Simulation summary

Compound; Symmetry; Theory; Remark; Energy of mixing from MgSn2O3 and MgGe2O3 in the C2/m structure [meV/atom]
Mg2SnGe3O6; Cm; HSE06 hybrid DFT; doubtful: it includes the strain energy of another functional's geometry; 15.50